Simulation summary

Heusler Fe2MnSi, (110) facet, terminated by Fe2MnSi over Fe2MnSi by DFT-r2SCAN => moment within spheres of topmost atoms (Mn) 3.41 μB, moment within spheres of topmost atoms (Fe) 2.49 μB
4H-silicon carbide, C_Si–Ga_Si by DFT-r2SCAN => transition level above valence band (0/-1) 0.22 eV
tungstenite (tungsten disulfide) (P6_3/mmc, no. 194), S_W defect, in the growth that favours it most by r²SCAN+rVV10 with HSE06 band edges => formation energy with Fermi level in mid gap 3.39 eV
SrSbAsO6 (P312, no. 149), (10-10) facet, terminated by 2 O over Sb, from the bulk band edges by DFT-HSE06 => ionization energy 9.12 eV